compound, space group, system, method, electron work function [eV]
(10-10) AgCu2 surface, #164, 4.7 Å slab, GGA-PBEsol, 4.6